At the RPBE//rev-vdW-DF2 level, C2H2* → CHC* + H* on the Mo/Si-terminated (110) surface of tetragonal MoSi2 (remark: not checked against measurements) shows a reaction energy for separately adsorbed reactants and products of 1.10 eV.

According to rev-vdW-DF2, the reaction Zr(CH3O)(MeCp)2(CH3)* + H* → Zr(MeCp)2(CH3)* + CH3OH* on Al-terminated D023-ZrAl3(110) (remark: this method puts whole depositions too far uphill) has a reaction energy for separately adsorbed reactants and products of 0.70 eV.

At the rev-vdW-DF2 level, the surface reaction CH3OH_ads → CH2OH_ads + H_ads on RuAl(110), Al/Ru termination (remark: not checked against measurements) shows a reaction energy for separately adsorbed reactants and products of -0.24 eV.

According to rev-vdW-DF2, OC(O)CCO(ads) → CC(O)O(ads) + CO(ads) on Ir(100) (remark: not checked against measurements) has a reaction energy for separately adsorbed reactants and products of -0.95 eV.

According to rev-vdW-DF2, Rh(CH2CHCH2)(CO)2(ads) → Rh(CH2CHCH2)(CO)(ads) + CO(ads) on Rh(100) (remark: this method puts whole depositions too far uphill) has a reaction energy for separately adsorbed reactants and products of -0.24 eV.

At the rev-vdW-DF2 level, SiH3CH3* → CH3* + SiH3* on Si-terminated NiSi2(111) with 1.7 PF3 nm⁻² preadsorbed (lateral cell area: 1.15 nm²) (remark: not checked against measurements; an adsorbed state may be short-lived) shows a reaction energy for separately adsorbed reactants and products of -0.94 eV.

At the r²SCAN+rVV10//rev-vdW-DF2 level, Hf(NH3)Br3* → Hf(HBr)(NH2)Br2* on Hf/N-terminated HfN(100) (remark: this method puts whole depositions too far uphill; a structure isn't fully relaxed; a bond is so stretched that an adsorbate may be little more than its pieces) shows a reaction energy for separately adsorbed reactants and products of 1.07 eV.

At the RPBE//r²SCAN+rVV10 level, the etch step (*O)2SiF2 + HCl(g) → (*O)SiClF2 + *OH (HCl breaking the Si-O back bond; once the site has reacted with 1 HF) on α-cristobalite SiO2(101) with 4.9 × 10¹⁴ NH2 cm⁻² (1.63 nm² slab model) (remark: not checked against measurements; the surface is metastable, as it has a lower form) shows a reaction energy from separated reactants to product of 1.13 eV and an energy of reaction from isolated reactants to product at the most favorable site sampled of 0.30 eV.

According to RPBE//rev-vdW-DF2, Al(acac)(CH3)* → Al(CH3)* + acac* on Ru(10-11) (acac: acetylacetonate) (remark: this method puts whole depositions too far uphill) has a reaction energy for separately adsorbed reactants and products of 0.36 eV.

According to r²SCAN+rVV10, the ligand transfer F* + TiCl4 → Cl* + TiFCl3, which hands Cl to the added Zn atom (originally bonded to 5 F) on ZnF2(110) slab with one more ZnF2 unit (A = 1.65 nm² per surface cell) (remark: not checked against measurements; the product has a lower form) has an E_rxn, isolated reactants to isolated products of -0.18 eV and an E_des of the gaseous product of 1.08 eV.

At the r²SCAN+rVV10 level, the etch step *Al + *NH2 + HCl(g) → *Al-Cl + NH3(g) (HCl turning NH2 into NH3; once the site has reacted with 1 HCl) on AlN(10-10), with one OH on each top Al and one H on each top N (0.93 nm² cell) (remark: not checked against measurements; other bonds change too; the surface is metastable, as it has a lower form) shows a reaction energy E_rxn (separated reactants to separated products, best of the sites sampled) of -0.21 eV.

At the optB88-vdW//rev-vdW-DF2 level, AlH2Cl(ads) → AlH2(ads) + Cl(ads) on Al/Cu-terminated θ-CuAl2(101) (remark: this method puts whole depositions too far uphill) shows a reaction energy for separately adsorbed reactants and products of 0.11 eV.

At the rev-vdW-DF2 level, the conversion of adsorbed Pt(CH2CHCH2)2 and adsorbed oxygen into adsorbed Pt(CH2CHCH2)(CH2CHCH) and adsorbed OH on Pt(111) (remark: this method puts whole depositions too far uphill) shows a reaction energy for separately adsorbed reactants and products of 0.01 eV.

According to r²SCAN+rVV10, the reaction O-H* + O-AlMe(OiPr)* → (O)2Al(OiPr)* + CH4 (later ligand exchange; following O-H* + AlMe2(OiPr) → O-AlMe(OiPr)* + CH4; the grafted Al is bonded to two O and one OH of the surface) on monoclinic HfO2(001) hydroxylated to 7.6 bridging OH/nm² (lateral cell size 1.06 nm²) (remark: not checked against measurements) has a reaction energy ΔE with the products at infinite separation of 0.12 eV, a reaction energy to the adsorbed products, before desorption of -0.16 eV and a gaseous product desorption energy of 0.28 eV.

According to optB88-vdW//rev-vdW-DF2, the reaction CH3CH(CH3)OH* → CH3CH(CH3)O* + H* on Si/Ti-terminated C54-TiSi2(131) (axes a < b < c) (remark: not checked against measurements) has a reaction energy for separately adsorbed reactants and products of -0.78 eV.

According to optB88-vdW//rev-vdW-DF2, the reaction Al(CH3)* → Al* + CH3* on Al-terminated Al3Ti(110) precovered with 5.7 Al(CH3) per nm² (lateral cell area: 1.4 nm²) (remark: this method puts whole depositions too far uphill; the layer rearranges into a lower form than its reference; the layer has a lower arrangement that the search missed; the search may have missed a lower arrangement of the layer) has a reaction energy for separately adsorbed reactants and products of -0.01 eV.

According to rev-vdW-DF2 on r²SCAN+rVV10 geometries, the reaction Si-O + HCl → Si-Cl + H-O of one molecule with one Si-O bond in amorphous MgSiO3 (lowest found in a search over such bonds) (remark: the same calculation in r2SCAN+rVV10 missed its lab check on reaction energies; a learned potential made the glass; the search is unsure in glasses with a metal) has a reaction energy relative to the gas-phase molecule and the pristine glass (negative = exothermic) of 0.46 eV.

According to rev-vdW-DF2, the reaction HI* → H* + I* on Mo(110) precovered with 2.3 (Cp) per nm² (1.75 nm² cell) (remark: not checked against measurements) has a reaction energy for separately adsorbed reactants and products of -2.54 eV.

According to r²SCAN+rVV10//rev-vdW-DF2, the reaction SiHCl3* → SiHCl2* + Cl* on Si-terminated CoSi2(111) precovered with 3.6 CO per nm² (1.12 nm² cell) (remark: not checked against measurements) has a reaction energy for separately adsorbed reactants and products of -0.43 eV.

At the rev-vdW-DF2 level, F transfer from adsorbed SiF3CH3 to the Ni/Si-terminated NiSi(010) surface (unit cell with b < a < c) to give SiF2CH3* and F* (remark: not checked against measurements) shows a reaction energy for separately adsorbed reactants and products of -0.56 eV.

At the rev-vdW-DF2 level, the Langmuir–Hinshelwood step TiF4(a) + Si(a) → TiF3(a) + SiF(a) on the Si/Ti-terminated (0001) face of Ti5Si3 (remark: this method puts whole depositions too far uphill; the program warned about an electronic state) shows a reaction energy for separately adsorbed reactants and products of 0.00 eV.

At the ωB97M-V//r²SCAN+rVV10 level, the ligand transfer O* + NbCl5 → O-NbCl4* + Cl*, which hands Cl to a top Sn atom (originally bonded to 5 O) on clean rutile SnO2(110) surface (A = 1.29 nm² per surface cell) (remark: not checked against measurements; sensitive to the slab's thickness) shows a reaction energy from the separated reactants to the product of -3.32 eV.

According to HSE06-D3(BJ)//r²SCAN+rVV10, the etch step (*Ge)(*Si)(*SiF)GeF + H(g) → (*Ge)(*SiF)GeHF + *Si• (H• breaking the Ge-Si back bond, from the Ge side) on (100)-oriented Si0.5Ge0.5 with a 2×1 surface whose dimer atoms each carry one F (at a site with one Ge that starts bonded to F at 1.75, Si at 2.40, Si at 2.47 and Ge at 2.44 Å, whose 2.40 Å bond breaks, 1.22 nm² cell) (remark: not checked against measurements; one random arrangement of the alloy) has a reaction energy from separated reactants to product of -0.93 eV and an energy of reaction from isolated reactants to product at the most favorable site sampled of -1.02 eV.

According to r²SCAN+rVV10, the etch step F(g) → F (on the site's neighbour Si), with the surface's Si-Si (the named bond) parted (the first reaction of F• near the Si-Si chain bond of (*Si)(*SiH)SiF2; once the site has reacted with 1 HF) on slab of Si(110) whose top-layer atoms are each capped with one H (1.25 nm² slab model) (remark: not checked against measurements) has a reaction energy from separated reactants to product of -3.33 eV.

At the optB88-vdW//rev-vdW-DF2 level, the reaction Cu(CF2C(O)CHC(CF3)O)(hfac)* → Cu(hfac)* + CF2C(O)CHC(CF3)O* on Al/Cu-terminated η2-CuAl(001) (axes b < c < a) (hfac: hexafluoroacetylacetonate) (remark: this method puts whole depositions too far uphill) shows a reaction energy for separately adsorbed reactants and products of -1.09 eV.

At the r²SCAN+rVV10 level, the etch step (*NH)2(*O)Si(OH) + HF(g) + H2O(g) → (*NH)2(*O)SiF + H2O(g) + H2O(g) (HF replacing OH, with H2O as the proton's relay) on amorphous Si2N2O with surface concentrations [NH2] = 1.7 nm⁻², [OH] = 3.4 nm⁻² and [NH] = 3.4 nm⁻² (site: Si, initial bonds: O 1.62 Å, O 1.66 Å, N 1.70 Å, N 1.73 Å, bond broken: 1.62 Å, cell area: 1.18 nm²) (remark: not checked against measurements; its edge-sharing tetrahedra may be unusually reactive; one patch of a glass that a learned potential made; one site of one small amorphous model; the surface is metastable, as it has a lower form) shows an E(separated products) − E(separated reactants) of -0.28 eV, a final-state energy relative to the separated reactants (products still adsorbed) of -1.15 eV and an energy change on desorption of both gaseous product molecules of 0.87 eV.

At the optB88-vdW//rev-vdW-DF2 level, the reaction ZrCp2Cl2* → ZrCpCl2* + (Cp)* on Si-terminated ZrSi2(021) (axes c < a < b) (remark: this method puts whole depositions too far uphill) shows a reaction energy for separately adsorbed reactants and products of -0.80 eV.

According to r²SCAN+rVV10//rev-vdW-DF2, Ni–ring bond cleavage on Al-terminated Ni2Al3(10-11) (Ni(cyclo[C(CHCH3)CHCHCHCH])* → Ni* + cyclo[C(CHCH3)CHCHCHCH]*) (remark: this method puts whole depositions too far uphill) has a reaction energy for separately adsorbed reactants and products of 0.89 eV.

According to RPBE//rev-vdW-DF2, the surface reaction Ta(CH3)2(NH)Cl2* → Ta(CH3)2Cl2* + NH* on the N termination of ε-phase TaN(10-11) (remark: this method puts whole depositions too far uphill) has a reaction energy for separately adsorbed reactants and products of -0.38 eV.

At the PBE0-D3(BJ) on r²SCAN+rVV10 geometries level, the reaction B-O + H2S → B-SH + H-O of one molecule with one B-O bond in borophosphosilicate glass with three B and two P to 14 Si (modelled as Si28B6P4O75) (at one 1.37 Å bond picked for a low transition state, with the attacked B bonded to 3 O, and the leaving O to 1 B and 1 Si at an angle of 127° to the bond) (remark: the same calculation in r2SCAN+rVV10 missed its lab check on reaction energies; the glass is a bond-switching model) shows a reaction energy relative to the gas-phase molecule and the pristine glass (negative = exothermic) of 0.35 eV.

At the rev-vdW-DF2//r²SCAN+rVV10 level, the reaction O-H* + O-AlMe(OiPr)* → (O)2Al(OiPr)* + CH4 (later ligand exchange; following O-H* + AlMe2(OiPr) → O-AlMe(OiPr)* + CH4; the grafted Al is bonded to one O and one OH of the surface) on hydroxylated hexagonal La2O3(0001), with 10.0 OH per nm² (1.20 nm² cell) (remark: not checked against measurements; may be largely strain) shows a reaction energy ΔE_r to the isolated products of -0.11 eV, a reaction energy to the adsorbed products, before desorption of -0.26 eV and a product desorption energy of 0.15 eV.

At the r²SCAN+rVV10//rev-vdW-DF2 level, dissociation of adsorbed CH3F into CH3* and F* on Si-terminated Mo5Si3(110) (remark: not checked against measurements) shows a reaction energy for separately adsorbed reactants and products of -2.10 eV.